At the TM level, As2Mg6Mn (P-62m, No. 189) (uniaxial [0001] strain of -1.5%) shows a net moment of 0.42 μB/atom.
According to CHGNet 0.3.0 (machine-learned potential), Ni3P4PdTi2Zr (Pm, No. 6) (ε_biax = +3% in the (001) plane) has a volume of 14.6 Å³/atom.
At the HLE16 level, C5H8BrIN2OTe (P-1, No. 2) shows a mean electronic relative permittivity of 3.314 and a long-wavelength refractive index (mean over directions) of 1.821.
At the r2SCAN level, cubic I6K2Sn shows a volume of 43.6 Å³/atom.